Calculated properties

We ran r2SCAN on N on O's site in amorphous InGaZnO4 of low density (5.24 g/cm³) (at an O site originally bonded to Ga at 1.81 Å, Ga at 1.85 Å, Zn at 2.01 Å) (remark: a learned potential made the glass; not checked against measurements, and a related check on crystals missed; a single hole may be bound too weakly; one site in one model; may include the glass's own relaxation; includes a lasting rearrangement of the glass) and found that its effective correlation energy U is 0.91 eV.